DFT results

Task: estimate the DFT-HSE06 result for neutral V$_{\mathrm{Al}}$ in tetragonal AlGa$_{2}$InSb$_{4}$ (space group P$\bar{4}$2m) (32-atom cell, from the pure elements) (remark: doubtful: it includes the strain energy of another functional's geometry).
Answer: defect formation energy 3.1 eV

Q: What does DFT-r2SCAN give for Ni substituting for Au in Nb2Ru2Au (space group P4/mbm) (1 in 6)?
A: The substitution energy is 0.9 eV.

Task: estimate the DFT-r2SCAN result for a (010) film of RhMo$_{2}$Ta$_{3}$ (about 13 Å thick ({110} on the underlying cubic axes)).
Answer: calculated band gap 0.0 eV

Q: What does DFT-PBEsol give for rhombohedral CuNiCa$_{2}$ (space group R3m)?
A: The density of states within about 0.2 eV of the Fermi level is 0.673 states/eV per atom.